Calculated properties

[DD-r2SCAN] wurtzite GaN in P63mc, B on Ga's site next to Be on Ga's site, in its lowest form at each charge (remark: not checked against measurements): P_min (q = 0), lowest principal value of the elastic dipole tensor P_ij (P > 0 for expansion) = -23.1 eV, intermediate eigenvalue of the elastic dipole tensor in charge state 0 (positive for lattice expansion) = -23.0 eV, largest principal value of the elastic dipole tensor in charge state 0 (positive for lattice expansion) = -14.4 eV